rhombohedral Sc2TaS6 (R-3), (0001) facet by r2SCAN+D4 → E_surf 0.2 J m-2
rhombohedral N3S3F3 (R-3) by HSE06 → calculated energy gap 5.5 eV
trigonal Re3RuO (P-3m1), (0001) facet by r2SCAN → E_surf 0.0 J m-2
tetragonal Hg32Be7TcSe40 (P-4) by r2SCAN+rVV10 → modulus of rigidity 16 GPa, modulus of elasticity in tension 44 GPa
monoclinic YMgAlGeO6 (P21/c) by r2SCAN → mean atomic volume 12 Å^3/atom
rhombohedral Ir4As3Se5 (R3) by r2SCAN+rVV10 (remark: the magnetic order is undecided) → total magnetic moment per atom 0.0 μB/atom
LiTa3Os4 (I41/amd) by r2SCAN → compression modulus 267 GPa
hexagonal Ti2W2AlC3 (P63/mmc) by PBEsol → modulus of rigidity 155 GPa, modulus of elasticity in tension 387 GPa
monoclinic Sr4Ni3O10 (P21/c), (010) facet by the study of adsorption in HSE06+D4 (starting from r2SCAN's structures) → E_ads(H) from HSE06+D4 -3.11 eV
rhombohedral YScBe7 (R-3m) by r2SCAN → compression modulus 99 GPa
Mg3Zr2S5 (P63/mmc), (10-11) surface by r2SCAN (remark: perhaps lowered by a distortion) → E_surf 1.2 J m-2
orthorhombic CaCdO2 (Pnma), (102) facet by r2SCAN → E_surf 1.0 J m-2
monoclinic InAl4N5 (P21) by r2SCAN → formation energy -1.3 eV atom⁻¹
Ba2InSbO6 (Fm-3m), (311) surface by r2SCAN (remark: may be polar) → E_surf 1.4 J m-2
Lu5Se6S2 (P4332) by r2SCAN → total magnetic moment per atom 0.0 μB/atom
triclinic Y4Al4O11 (P1) by r2SCAN (remark: or more) → minimum VB1–VB2 splitting over states near the VBM 3.00 eV, energy separation to the next band at the valence band maximum 3.00 eV